Simulation summary

- palladium silicide (Pd2Si) (space group P-62m), Zn in solid solution, chemical potentials bounded by the elemental phases or spontaneous vacancy formation, competing compounds not considered: RPBE on r²SCAN geometries (remark: the same calculation in r2SCAN missed its lab check) equilibrium Ea for Pd-vacancy-assisted diffusion from the ground-state site, Pd-rich 4.63 eV, equilibrium activation energy Q for diffusion via Pd vacancies in the Si-rich limit, measured from its lowest-energy site 1.37 eV